When C₂N₂O₃ (Pnma, #62) is calculated with r²SCAN+D3(BJ), the average electron effective mass is 1.84 m₀.
When VS₂H (R3m, #160) (+1% [1-100] uniaxial strain) is calculated with r²SCAN-L (remark: doubtful), the average electron effective mass is 1.06 m₀.